Calculated properties

AgNa$_3$S$_2$ [Ibam, orthorhombic] by r2SCAN+rVV10 -> change of the mean refractive index with pressure 9.85 10⁻³ per GPa, largest stress-optic coefficient 15 per TPa, largest acousto-optic figure of merit for longitudinal sound 9.45 10⁻¹⁵ s³/kg, largest Brillouin figure n⁷p²/ρv 166 10⁻⁹ m² s/kg
Cl$_4$GeTl$_2$ [Aea2, orthorhombic] by r2SCAN+rVV10 -> change of the mean refractive index with pressure 68.90 10⁻³ per GPa, largest stress-optic coefficient 79.43 per TPa, largest acousto-optic figure of merit for longitudinal sound 173.8 10⁻¹⁵ s³/kg, largest Brillouin figure n⁷p²/ρv 2007.2 10⁻⁹ m² s/kg
ClIPb$_2$S [Pnma, orthorhombic] by r2SCAN+rVV10 -> change of the mean refractive index with pressure 63.80 10⁻³ per GPa, largest stress-optic coefficient 40.34 per TPa, largest acousto-optic figure of merit for longitudinal sound 266.3 10⁻¹⁵ s³/kg, largest Brillouin figure n⁷p²/ρv 2567.2 10⁻⁹ m² s/kg
BaSrTiO4 [I4mm] by r2SCAN+rVV10 -> change of the mean refractive index with pressure 1.93 10⁻³ per GPa, largest stress-optic coefficient 5.29 per TPa, largest acousto-optic figure of merit for longitudinal sound 1.89 10⁻¹⁵ s³/kg, largest Brillouin figure n⁷p²/ρv 75.0 10⁻⁹ m² s/kg